Calculated properties

Calculations on Ca2 Ni5 Zn5 (Cmmm) with r2SCAN meta-GGA yield an energy of formation of -0.27 eV/atom.
With r2SCAN meta-GGA, we obtain for Cu1 Mg3 Na1 Se4 (Pmm2) a net moment of 0.00 μB/atom.
With PBEsol+DMFT at 600 K, we obtain for Cl3 Tl1 V1 (P63/mmc) (double counting: following, kelvin: 600) a magnetic ions' share of the states at the poorer edge of that gap of 68 %.
Calculations on Al1 Si2 Y2 (Immm) with r2SCAN meta-GGA yield a net moment of 0.00 μB/atom.
With r2SCAN meta-GGA, we obtain for Eu1 Ga1 O4 P1 (P21/m) a density of 4.56 g/cm³, an energy above competing phases of 200 meV/atom and a cohesive energy of 5.25 eV/atom.
Calculations on PbLa2S4 (I-42d) with HSE06 hybrid DFT yield a computed band gap of 2.78 eV.
With r²SCAN+rVV10, we obtain for Br1 Cl1 Cs2 (R-3m) a volume of 44.2 Å³/atom.
Calculations on In2AlI7 (P1) with GGA-PBEsol yield an energy of formation of -0.52 eV/atom.
With r2SCAN meta-GGA, we obtain for Ni3 Pt5 Zn2 (Cmmm) a net moment of 0.34 μB/atom.
With r2SCAN meta-GGA, we obtain for Cd1 Na2 Sb2 Yb1 (Pmc21) a density of 5.78 g/cm³, an energy above competing phases of -21 meV/atom and a cohesive energy of 2.45 eV/atom.
With r²SCAN+D4, we obtain for As1 Li1 S1 Te1 (P21/m) a volume of 24.4 Å³/atom.
Calculations on F7 Li2 U1 (R3m) with r2SCAN meta-GGA yield a volume of 19.8 Å³/atom.
With r2SCAN meta-GGA, we obtain for Ce1 Cu3 Mn4 O12 (Im-3) a net moment of 0.55 μB/atom.
With HSE06 hybrid DFT, we obtain for Br1 O1 Tl3 (P63/mmc) a computed least direct gap of 1.84 eV.
Calculations on Ba4 Mg1 O11 Zr3 (Amm2) with r2SCAN meta-GGA yield an energy of formation of -3.34 eV/atom.
Calculations on Mg1 Ni4 Si1 (Cmmm) with r2SCAN meta-GGA yield a volume of 12.4 Å³/atom.
Calculations on Be1 Si1 Sr1 (P-6m2) with r2SCAN meta-GGA yield a volume of 21.6 Å³/atom.
Calculations on Ba2 F2 I4 Zn1 (P-4m2) with r2SCAN meta-GGA yield a volume of 33.8 Å³/atom.
With r2SCAN meta-GGA, we obtain for Br1 Mn2 N1 (R-3m) a largest atomic moment of 3.89 μB, a magnetisation of 0.00 T and a lead of parallel spins over the best other order of -390.1 meV per magnetic atom.
With r²SCAN+rVV10, we obtain for Cs1 F2 Tl1 (C2/c) an energy of formation of -2.40 eV/atom.
With r²SCAN+U, we obtain for F7 In4 Sc1 (F-43m) a net moment of 0.00 μB/atom.
Calculations on Co2 H12 Mg3 Mn2 (Pm) with r2SCAN meta-GGA yield a volume of 8.0 Å³/atom.
Calculations on C3 Lu2 N6 (R32) with r²SCAN+rVV10 yield a shear modulus of 28 GPa and a Young's modulus of 76 GPa.
Calculations on CuV2O6 (P21/c) with r²SCAN+U yield a density of 3.84 g/cm³ and an energy above competing phases of 107 meV/atom.
With r2SCAN meta-GGA, we obtain for Nb5 O9 Sr2 (P4/mmm) a density of 6.28 g/cm³, an energy above competing phases of 17 meV/atom, a cohesive energy of 6.62 eV/atom and a states at Fermi level of 0.15 per eV per atom.
With r2SCAN meta-GGA, we obtain for Ba2 O3 Pd1 (Immm) an energy of formation of -2.20 eV/atom.
Calculations on Co3 P1 (I-4) with r2SCAN meta-GGA yield a largest atomic moment of 1.81 μB, a magnetisation of 1.03 T, a size of the spin polarisation at Fermi level of 51 % and a lead of parallel spins over the best other order of 49 meV per magnetic atom.
Calculations on Ca1 Cl6 Pd1 (R-3) with r²SCAN+rVV10 yield an energy of formation of -1.37 eV/atom.
With r2SCAN meta-GGA, we obtain for Cs1 F6 Tl2 (Fm-3m) (NM calculation) a density of 5.91 g/cm³, a cohesive energy of 3.32 eV/atom and a states at Fermi level of 0.11 per eV per atom.
Calculations on Sr3Al2As4 (C2/c) with r²SCAN+rVV10 yield an energy of formation of -1.17 eV/atom.
Calculations on wurtz-stannite Cu2CdSiSe4 with HSE06 hybrid DFT yield a computed least direct gap of 1.57 eV.
With GGA-PBE, we obtain for Mo5CoB4 (P4/m) a net moment of 0.00 μB/atom.